First-principles data

SrIrZn2 (R-3m), (11-20) slab, 6.4-Å-thick slab / MS-B86bl / density of electronic states g(E) within roughly 0.2 eV on either side of the Fermi level: 0.417 states/eV per atom